First-principles data

| crystal | symmetry | method | energy separation ΔE to the next valence band [eV] |
|---|---|---|---|
| CaO6Sr2W | Fm-3m | r2SCAN | 0.00 |